DFT results

At the DD-PBE0 on HSE06 geometries level, Sr on Hf's site next to interstitial Cu in monoclinic HfO2 (P21/c) (charge +2, spin 1/2, about C1 symmetry, nucleus: Hf with 7 O at 2.01 to 2.33 Å, 2.08 Å from the atom with the most spin) shows a local spin population from Voronoi analysis of -0.013 electrons. At the PBEsol on HSE06 geometries level, Al on Si's site next to F on C's site in 4H-SiC (P63mc) (4H polytype, charge +1, spin 1/2, on the hexagonal site of Si and the quasi-cubic site of C, about Cs symmetry, nucleus: Si with 3 C at 1.83 to 1.85 Å, with the most spin, mean of 2 alike) (remark: this charge is never the stable one) shows a local spin population from Voronoi analysis of 0.212 electrons.